Simulation summary

* Cl-for-O substitution in amorphous In-Ga oxide with 3 In to every 1 Ga, O site, originally CN = 4 with r(Ga–O) = 1.89, 1.98 Å and r(In–O) = 2.15, 2.45 Å: DD-PBE0 (remark: a learned potential made the glass; not checked against measurements; one site in one model; includes a lasting rearrangement of the glass) Fermi level, counted upwards from the conduction band minimum, at which the ion takes two electrons and parts into a neutral O vacancy and a distant ion (charge +1) 0.79 eV
* amorphous oxide of Ga and Zn in the atomic ratio 5:1, O atom (bonded to 2 Ga and 1 Zn at 1.81 to 1.92 Å), non-defective cell, melt-quench realization 7: HSE06 on r2SCAN geometries (remark: such values missed their lab check; a learned potential made the glass) NQCC C_Q for ¹⁷O 7.00 MHz
* amorphous In-Ga oxide (In:Ga = 1:5), O atom (neighbours Ga at 1.80 Å (which has 4 O), Ga at 1.85 Å (5 O), Ga at 1.93 Å (5 O)), defect-free, quenched sample 1, 1 eV broadening, energy scale calibrated to ZnO's measured peak: r2SCAN with a full core hole (remark: such values missed their lab check; a learned potential made the glass) onset energy of the oxygen K-edge NEXAFS spectrum at the 0.25 Mb level 533.11 eV, O K-edge XAS intensity-weighted average energy (IWAE, 528–548 eV) 539.28 eV, energy of the 1st of 3 peaks in the oxygen K-edge X-ray absorption spectrum 534.9 eV, position of the 2nd of 3 oxygen K-edge absorption peaks 537.2 eV, photon energy at the 3rd of 3 O K-edge absorption maxima 538.5 eV
* a 2-atom Mg cluster on bare TaC(100), lowest form found, unreacted with the surface: RPBE (remark: the same calculation in r2SCAN+rVV10 missed its lab check) binding energy per atom relative to isolated adatoms (positive = bound) 0.32 eV, reaction energy for cluster(N) → cluster(N−1) + isolated adatom, all adsorbed 0.63 eV, formation energy per atom relative to the bulk metal 0.36 eV, Eb = (E_slab + n E_atom − E_cluster/slab)/n 0.98 eV
* NH2 adsorbed on fluorinated rutile GeO2(110), with 5.6 terminal F and 5.6 bridging F per nm², coverage 0.93 per nm², intact: r2SCAN+rVV10 Bader charge on the adsorbate (net, positive for electron loss) 0.03 e, adsorption-induced change in vacuum level, ΔE_vac -0.48 eV, size of the Hirshfeld-partitioned spin moment on the adsorbed species 0.99 μ_B
* P impurity at the Σ9 (114)[1-10] symmetric tilt grain boundary in face-centered cubic Cu, Γ = 1/1.08 atoms/nm²: DFT (PBEsol) (remark: only its sign in r2SCAN was checked against measurements; the fracture surfaces are metastable) Rice-Wang ΔW_sep per solute, most favorable free-surface site on either side of the fracture (< 0 embrittling) -0.66 eV
* Al(N(CH3)2)3F(ads) on aluminum/ruthenium-terminated RuAl(110): rev-vdW-DF2 d(Al–F) in the adsorbate 1.70 Å
* W growth on W(110) by thermal ALD, half-cycle A: W(CO)6, half-cycle B: (CH3)3CNH2, doses: 10 Pa for 2 s then 100 Pa for 10 s, with 5 s purges: a mean-field microkinetic model on r2SCAN+rVV10//rev-vdW-DF2 (worse than guessing on published processes) (remark: this model missed its lab check; the model has no sink for the precursor's carbon, so any that stays limits growth; no growth of W, with solid WC favoured; that may be false, as this functional puts deposition too far uphill) net W GPC at 100 °C 0.00 atoms/nm², net W GPC at 200 °C 0.00 atoms/nm², net W GPC at 300 °C 0.00 atoms/nm², net W GPC at 400 °C 0.00 atoms/nm²
* clean Ag(111) single-crystal surface, ordered monolayer of the alkyne C6H10 (R-C≡CH → RCC* + ½ H2, R = butyl), surface density 5.56 molecules per nm², 2 in each cell: rev-vdW-DF2 (remark: this kind of calculation missed its lab check; such changes were mostly too negative) Φ_coated − Φ_uncoated -1.76 eV
* beta-gallia [#12], Li-Zr pair (LiGa–ZrGa), charge +1, spin 1, on the Ga site with 4 O at a mean 1.84 Å and the Ga site with 6 O at a mean 2.00 Å, about C1 symmetry, nucleus: Li with 4 O at 1.82 to 1.95 Å, part of the defect, 1.95 Å from the atom with the most spin: r2SCAN on HSE06 geometries isotropic HFCC of ⁷Li -3.39 MHz, dipolar HFCC A_dip of ⁷Li (A∥ = A_iso + 2A_dip) -1.41 MHz, nuclear quadrupole coupling constant of lithium-7 0.13 MHz, N↑ − N↓ in the atom's Voronoi cell -0.007 electrons
* complex of one oxygen vacancy and 2 fluorine atoms near the interface of orthorhombic-phase HfO2(100) on amorphous SiO2, at a depth of 0.3 Å in orthorhombic HfO2, measured from interface 1: TASK (remark: one site in one model; a metastable level in HSE06; involves a charge at which the stack's own anions bond to each other; the same calculation in HSE06 missed its lab check) ε(+2/+1) above the valence band of orthorhombic-phase HfO2 0.67 eV
* non-crystalline InGaZnO4 bearing 6.9 surface OH groups per nm², reaction O-H* + Zr(NEtMe)4 → O-Zr(NEtMe)3* + HNEtMe (first ligand exchange), periodic cell with a 1.16 nm² cross section: HSE06-D3(BJ)//r2SCAN+rVV10 (remark: not checked against measurements; crowded by its periodic images; one patch of a glass that a learned potential made) reactant Ead (negative for exothermic adsorption) -2.39 eV
* a Si dangling bond (backed by three O) with added F near the interface of SiO2 on Si(001) under 1.5% biaxial tension, 3.6 Å into the amorphous SiO2 from interface 2: HISS (remark: one site in one model; shallow levels aren't counted; a lower structure may be missing) q for all EF within the Si band gap 0.00 e
* MgZnO2:Ta (space group Pmc2₁) with Ta substituting 6.25% of Zn, [Ta_Zn] = 1.3×10²¹ cm⁻³, chemically ordered alloy, neutral supercell dopants, host r2SCAN lattice constants, m site symmetry, SOC neglected: HSE06 on r2SCAN geometries (remark: not checked against measurements) calculated energy gap of the pure host crystal 3.844 eV
* magnesium aluminium oxide spinel [#227], Mg-site Nb (NbMg): r2SCAN with HSE06 band edges (remark: such peaks were too low in GaN) peak emission energy Eem for hole capture at charge +1 (if radiative) 2.64 eV
* clean (101) face of TiO2 in the anatase structure, Al atom (bonded to 2 C and Cl, and to O of the surface) of intact adsorbed AlMe2Cl, surface coverage 0.86 nm⁻²: PBEsol ΔSCF on r2SCAN+rVV10 geometries (remark: its lab check passed, but had no case like this; its calibration, in a metal, may not carry over) Al 2p3/2 core-level binding energy (CLBE, from the surface's pre-adsorption vacuum level, aligned to one measured peak) 78.23 eV